Simulation summary

Formula; Symmetry; Method; Calculated band gap of the monolayer [eV]
monoclinic TaSe2; Pm; HSE06 hybrid DFT; 0.66
BaSrAu; P3m1; r2SCAN+rVV10; 0.00